Calculated properties

corundum (alumina), As_Al defect, charge -1, spin 1/2, about C3 symmetry, nucleus: Al with 6 O at 1.79 to 1.99 Å, 3.94 Å from the atom with the most spin, mean of 3 alike
functional: r²SCAN on HSE06 geometries
remark: the isotropic part lacks core polarization
isotropic ²⁷Al hyperfine coupling a: 1.94 MHz
axial ²⁷Al hyperfine coupling b (A∥ = a + 2b): 0.40 MHz

wurtzite AlN in P63mc, As on N's site, charge +3, spin 1/2, about C1 symmetry, nucleus: Al with 3 N at 1.83 to 1.87 Å and 1 As at 2.28 Å, 2.28 Å from the atom with the most spin
functional: DFT-HSE06
remark: the isotropic part lacks core polarization
isotropic ²⁷Al hyperfine coupling a: -14.3 MHz
axial ²⁷Al hyperfine coupling b (A∥ = a + 2b): 0.13 MHz